DFT results

β-Si3N4(10-10) covered with NH2 (4.5 nm⁻²) and NH (4.5 nm⁻²), band of the antisymmetric N-H stretch of NH2 bonded to Si (one mode per cell) at the reacting site after the step N-H* + Hf(NMe2)4 → N-Hf(NMe2)3* + HNMe2, computational cell 1.3 nm² in area by rev-vdW-DF2 (remark: the product may have lower forms) => average bond length for the stretching mode 1.019 angstrom
4H-SiC(0001) surface with each topmost Si atom terminated by one OH group, band of the Si-O stretch of OH bonded to Si (the higher in wavenumber of 2 such; one mode per cell), computational cell 1.0 nm² in area by DFT (PBEsol) (remark: an idealized termination) => average bond length for the stretching mode 1.665 angstrom
α-cristobalite SiO2(101) surface with 4.9 single silanol groups per nm², band of the antisymmetric C-H stretch of CH3 bonded to Si (6 modes per cell) at the reacting site before the step O-SiMe3* + HfCl4 → O-HfCl3* + SiMe3Cl (earlier: SiMe3(NMe2) binds at O-H and loses NMe2 as HNMe2), computational cell 1.6 nm² in area by DFT (PBEsol) => average bond length for the stretching mode 1.104 angstrom
H2S/zb-ZnS(110) (one molecule per top-layer Zn, 1/3 dissociated into SH and H), band of the S-H stretch of weakly hydrogen-bonded SH2 bonded to Zn (the lower in wavenumber of 2 such; one mode per cell) at the reacting site after the step S-H* + MoO2Cl2 → S-MoO2Cl* + HCl, computational cell 1.2 nm² in area by r2SCAN+rVV10 (remark: the product may have lower forms) => average bond length for the stretching mode 1.364 angstrom, bond-projected interatomic force constant in Cartesian coordinates 21.0 eV/Å², H···S hydrogen-bond length 2.43 angstrom
(NH2 + H)/AlN(10-10) at full coverage (one NH2 atop each surface Al, one H atop each surface N), band of the N-H stretch of NH bonded to three Al (one mode per cell) at the reacting site after the step N-H* + N-Hf(NH2)3* → (N)2Hf(NH2)2* + NH3 (earlier: HfCl4 binds at N-H and loses Cl as HCl, then NH3 replaces the grafted group's Cl with NH2, releasing HCl (three times)), computational cell 0.9 nm² in area by r2SCAN+rVV10 (remark: the product may have lower forms) => average bond length for the stretching mode 1.026 angstrom, bond-projected interatomic force constant in Cartesian coordinates 37.4 eV/Å²
dimerized Si(100) slab (2×1 reconstruction, one terminal H per dimer atom), band of the antisymmetric C-H stretch of CH3 bonded to O (4 modes per cell) at the reacting site after the step Si-H* + SiPh(OMe)3 → Si-SiPh(OMe)2* + MeOH, computational cell 1.2 nm² in area by rev-vdW-DF2 (remark: the product may have lower forms) => average bond length for the stretching mode 1.103 angstrom
a-InGaZnO4 terminated by OH at an areal density of 6.9 nm⁻², band of the Si-O stretch of O bonded to Ga and Si (one mode per cell) at the reacting site after the step O-SiH2(NHtBu)* + H2O → O-SiH2(OH)* + tBuNH2 (earlier: SiH2(NHtBu)2 binds at O-H and loses NHtBu as tBuNH2), computational cell 1.2 nm² in area by r2SCAN+rVV10 (remark: one small patch, and a learned potential made the glass; the product may have lower forms) => average bond length for the stretching mode 1.608 angstrom, bond-projected interatomic force constant in Cartesian coordinates 30.2 eV/Å², share of the assigned vibration in the band 59 %
bare Ge(100), with buckled dimers (p(2×2)), band of the Ge-O stretch of O bonded to Ge and Mo (one mode per cell) at the reacting site after the step MoO2Cl* → MoO2* + Cl* (earlier: MoO2Cl2 dissociates at its bond to Cl), 1.3 nm² cell by rev-vdW-DF2 (remark: the product may have lower forms) => average bond length for the stretching mode 1.906 angstrom
uncovered (0001) face of ruthenium, band of the C-C stretch of CH bonded to two C and Ru (mixed with the bend of CH bonded to two C and Ru; the higher in wavenumber of 2 such; one mode per cell) at the reacting site before the step C5H5* + H* → CpH (earlier: CpH dissociates at a bond to H), computational cell 1.0 nm² in area by r2SCAN+rVV10 => average bond length for the stretching mode 1.451 angstrom, bond-projected interatomic force constant in Cartesian coordinates 23.6 eV/Å², share of the assigned vibration in the band 50 %
(NH2 + H)/GaN(10-10) at full coverage (one NH2 atop each surface Ga, one H atop each surface N), band of the Ga-N stretch of NH2 bonded to Ga and Hf (mixed with the Ga-N stretch of NH bonded to Ga and Hf; Hf-N stretch of NH bonded to Ga and Hf; one mode per cell) at the reacting site after the step N-H* + HfCl4 → N-HfCl3* + HCl, computational cell 1.0 nm² in area by DFT (PBEsol) (remark: the product may have lower forms) => average bond length for the stretching mode 1.973 angstrom
HfO2(-111) (monoclinic, hydroxylated, terminal OH 2.3/nm², bridging OH 2.3/nm²), band of the antisymmetric Al-C stretch of CH2 bonded to Al and C (mixed with the bend of OH bonded to Al and Hf; one mode per cell) at the reacting site after the step O-H* + AlEt3 → O-AlEt2* + C2H6, computational cell 1.3 nm² in area by r2SCAN+rVV10 (remark: the product may have lower forms) => average bond length for the stretching mode 1.985 angstrom, bond-projected interatomic force constant in Cartesian coordinates 10.6 eV/Å², share of the assigned vibration in the band 44 %
uncovered (111) face of aluminum, band of the symmetric Al-O stretch of O bonded to three Al (mixed with the motion of the slab's own bonds; one mode per cell) at the reacting site after the step MoO2Cl2 → MoOCl2* + O*, computational cell 1.1 nm² in area by DFT (PBEsol) (remark: the product may have lower forms) => average bond length for the stretching mode 1.837 angstrom